{"compound": "Si40O70 model of amorphous SiOₓ with x = 1.75", "system": "one HF molecule, guest in the most stable position of one cell, its centre 2.54 Å from the nearest atom of the empty glass, nearest guest–host pair H–O at 1.63 Å", "method": "r2SCAN on r2SCAN+rVV10 geometries", "remark": "not checked against measurements; the glass is a bond-switching model", "insertion energy (from the gas phase, negative when bound) [eV]": -0.39}
{"compound": "gaseous Pt(CH3C(O)O)(MeCp)(CH3)2", "method": "ωB97X-D3(BJ)", "net dipole moment [D]": 3.55}
{"compound": "clean GaAs(001)-β2(2×4)", "system": "reaction Sb(CH3)3(g) → Sb(CH3)2* + CH3* (dissociative adsorption) at the two atoms of one dimer (bare As and bare As), top-dimer site, 2.55 nm² simulation cell", "method": "r2SCAN+rVV10", "remark": "not checked against measurements", "reaction energy from separated reactants to product [eV]": 0.85, "product energy referenced to the separated reactants, at the energetically preferred site found [eV]": -0.52}
{"compound": "a single Fe adatom on Si(111), with one Cl on each top Si atom", "method": "DFT (PBEsol)", "remark": "the same calculation in r2SCAN+rVV10 missed its lab check on metal adatoms; the adatom is metastable, as it's lower once it enters or rearranges the surface", "energy of adsorption from the free atom (negative for stable adsorption) [eV]": -3.878}
{"compound": "AlN(10-10), with one NH2 on each top Al and one H on each top N", "system": "reaction N-AlMe(OiPr)* + NH2 → N-Al(NH2)(OiPr)* + Me (ligand's substitution by a radical; following N-H* + AlMe2(OiPr) → N-AlMe(OiPr)* + CH4; the grafted Al is bonded to one N and one NH2 of the surface), 0.93 nm² cell", "method": "transition-state theory on HSE06-D3(BJ)//r2SCAN+rVV10", "remark": "not checked against measurements", "log10 of the gas-surface reaction rate in s⁻¹ per free site at a reactant gas pressure of 1 Torr and 100 °C": -11.3, "log10 of the gas-surface reaction rate in s⁻¹ per free site at a reactant gas pressure of 1 Torr and 200 °C": -8.4, "log10 of the gas-surface reaction rate in s⁻¹ per free site at a reactant gas pressure of 1 Torr and 300 °C": -6.4, "log10 of the gas-surface reaction rate in s⁻¹ per free site at a reactant gas pressure of 1 Torr and 400 °C": -5.1, "log10 of the rate coefficient in s⁻¹ for crossing the barrier out of the adsorbed state at 100 °C": -5.4, "log10 of the rate coefficient in s⁻¹ for crossing the barrier out of the adsorbed state at 200 °C": -1.7}
{"compound": "HfSiO4", "space_group": "I41/amd", "system": "B on Si's site next to Y on Hf's site, charge -1, spin 1/2, about Cs symmetry, nucleus: O with 1 B at 1.49 Å and 2 Hf at 2.21 to 2.45 Å, 2.04 Å from the atom with the most spin", "method": "DD-PBE0 on HSE06 geometries", "remark": "the sign means little, as η is near 1", "¹⁷O C_Q [MHz]": 9.08}
{"compound": "isolated slab with 6 metal-atom layers built from bulk ferroelectric Pca21 Hf0.5Zr0.5O2 in the (010) orientation", "system": "polar axis c, Hf and Zr in alternate planes, 2×1 cell, bare, doped with 2 Gd for Hf and 1 O vacancy per 53 Å² cell, dopants in the outermost cation layer", "method": "one-shot HSE06 on r2SCAN+rVV10 orbitals and geometries", "remark": "the same calculation in r2SCAN+rVV10 missed its lab check; the doped film is only metastable with the dopants in the middle; includes a rearrangement of a face with the dopants in the middle", "seg. energy w.r.t. mid-slab (favorable if negative) [eV per Gd]": 0.112}
{"compound": "rhombohedral aluminium fluoride", "system": "S-for-F substitution, under the most favourable growth conditions for the dopant, Δμ_S = 0 eV and Δμ_F = -4.13 eV relative to the elemental phases", "method": "r2SCAN with HSE06 band edges", "remark": "an unsure finite-size correction; not checked against measurements", "formation energy E_f of the defect with charge +3 for a Fermi level at the top of the valence band [eV]": -6.46}
{"compound": "AlH(CH3)2Cl* → AlH(CH3)2* + Cl* step on the (101) face of Al/Cu-terminated θ-CuAl2", "method": "r2SCAN+rVV10//rev-vdW-DF2", "remark": "this method puts whole depositions too far uphill; a bond is so stretched that an adsorbate may be little more than its pieces", "reaction energy with each species adsorbed separately [eV]": 0.05}
{"compound": "amorphous In-Ga-Zn oxide (In:Ga:Zn = 4:1:1)", "system": "O atom (bonded to 3 In and 1 Zn at 1.95 to 2.25 Å), defect-free, quenched sample 5", "method": "LAK on r2SCAN geometries", "remark": "such values missed their lab check; a learned potential made the glass", "¹⁷O quadrupole coupling C_Q (eQV_zz/h) [MHz]": 4.34}
{"compound": "first Si-O hydrolysis transition state (SiO2 cluster model Si(OSiH3)F2-OSiH3, aqueous)", "system": "4 further explicit waters, in pure water, associative path; at this point: Si-O forms", "method": "B3LYP-D4/C-PCM", "distance between the central Si and the leaving O [angstrom]": 1.609, "magnitude of the imaginary wavenumber [1/cm]": 158, "Si···O distance for the bond being formed [angstrom]": 2.338, "attack angle relative to the bond to the leaving group [deg]": 82}
{"compound": "clean Ge(001)-2×1", "system": "band of the antisymmetric P-H stretch of PH2 bonded to Ge (one mode per cell) at the reacting site after the step PH3(g) → PH2* + H* (at the two atoms of one dimer (bare Ge and bare Ge)), 2.6 nm² cell", "method": "DFT (PBEsol)", "remark": "the product may have lower forms", "harmonic normal-mode frequency [1/cm]": 2286}